First-principles data

CuPt-ordered GaP0.5As0.5 by GFN1-xTB (tight binding) => lowest ω_opt(Γ) (< 0 if imaginary) 58.79 cm⁻¹
MgCdZnO3 in P3m1 by MACE-MPA-0 (machine-learned potential) => lowest ω_opt(Γ) (< 0 if imaginary) 58.90 cm⁻¹